ordered GaAs0.2Sb0.8 (space group P4/mmm) / PET-OMAD-S (machine-learned potential) / frequency of the lowest Γ-point optical mode (negative values denote imaginary frequencies): -34.71 cm-1
ordered MoS0.5Se1.5, 2D slab / GFN1-xTB (tight binding) / frequency of the lowest Γ-point optical mode (negative values denote imaginary frequencies): 92.16 cm-1
tin carbide (space group P-6m2) / DFT-LDA / frequency of the lowest Γ-point optical mode (negative values denote imaginary frequencies): -185.6 cm-1
hexagonal sodium antimonide (space group P63/mmc) / PET-OMAD-S (machine-learned potential) / frequency of the lowest Γ-point optical mode (negative values denote imaginary frequencies): 45.68 cm-1
ordered Si0.5Ge0.5 (space group Pmma), -1% isotropic strain within the (001) plane / GFN1-xTB (tight binding) / frequency of the lowest Γ-point optical mode (negative values denote imaginary frequencies): 81.51 cm-1
zinc-blende InP (space group F-43m), +3% biaxial strain in the (001) plane, other dimensions held / DFT (PBEsol) / frequency of the lowest Γ-point optical mode (negative values denote imaginary frequencies): 274.3 cm-1
YSn3 (space group Fm-3m), at 1 GPa / PET-OMat-S (machine-learned potential) / frequency of the lowest Γ-point optical mode (negative values denote imaginary frequencies): 68.85 cm-1
BSb, sheet / r2SCAN meta-GGA (remark: doubtful) / frequency of the lowest Γ-point optical mode (negative values denote imaginary frequencies): 83.11 cm-1
WTiO4 (space group Cmmm) / PET-OMat-S (machine-learned potential) (remark: doubtful: it relaxed to a cell whose proportions differ from the given one's by over 8%) / frequency of the lowest Γ-point optical mode (negative values denote imaginary frequencies): -254.8 cm-1
wurtzite indium nitride, +2% isotropic strain within the (0001) plane / PBE+D3 / frequency of the lowest Γ-point optical mode (negative values denote imaginary frequencies): 76.87 cm-1
Sc2F3Cl3 (space group P-6m2) / DFT (PBEsol) / frequency of the lowest Γ-point optical mode (negative values denote imaginary frequencies): -191.4 cm-1
cesium hexafluoroantimonate (space group R-3) / DFT (PBEsol) / frequency of the lowest Γ-point optical mode (negative values denote imaginary frequencies): 53.57 cm-1